Calculated properties

When the (10-10) facet of Lu$_{3}$N$_{4}$Y (P6$_{3}$/mmc, #194) is calculated with r²SCAN, the γ$_{surf}$ is 1.39 J m⁻². We ran r2SCAN+rVV10 on Ge$_{2}$Hf$_{2}$SbTe (P4/nmm, #129) and found that its calculated density is 9.98 g/cm^3, its energy above the convex hull of competing phases is 4 meV per atom, its E$_{coh}$ per atom is 5.13 eV/atom and its DOS at E$_{F}$ is 0.24 per eV per atom. We ran r²SCAN on CdO$_{40}$Si$_{8}$Sr$_{23}$ (P4, #75) and found that its magnetization M is 0.00 Bohr magnetons per atom. When the (10-4) facet of B$_{4}$CP$_{4}$Si (Cm, #8) is calculated with r2SCAN+rVV10 (remark: may be polar), the γ$_{surf}$ is 2.99 J m⁻². When the (001) facet of BiLiMo$_{6}$O$_{24}$Sc$_{2}$ (P2$_{1}$, #4) (on: anion) is calculated with r²SCAN, the energy of adsorption E$_{ad}$ of H bound to an anion is -2.33 eV. When AuScO2 (R-3m) is calculated with a search for surface states (r2SCAN), the computed part of the energy gap E$_{g}$ taken up by surface states is 0.01 eV, the computed extent of occupied surface states into the band gap is 0.01 eV and the computed band gap narrowing due to unoccupied surface states is 0.00 eV. We ran r²SCAN on the (30-31) facet of BaCuPt$_{4}$ (P-6m2, #187) and found that its γ$_{surf}$ is 1.46 J m⁻². When the (001) surface of Ba2EuZn2 (I4/mmm) (slab: large) is calculated with RPBE, the RPBE adsorption energy of N is -0.70 eV. We ran r²SCAN on Cu3Ge (P63/mmc) and found that its volume is 13.3 Å³ per atom. We ran r²SCAN on the (112) facet of Al$_{4}$PtRu$_{3}$ (Pmmm, #47) and found that its γ$_{surf}$ is 2.32 J m⁻². We ran r²SCAN on BLa$_{3}$O$_{9}$W (P6$_{3}$, #173) and found that its computed VBM–CBM gap is 3.78 eV. We ran r2SCAN+rVV10 on the (510) facet of C$_{4}$CoLa$_{3}$ (C2/m, #12) (no spin) and found that its electron work function is 2.65 eV.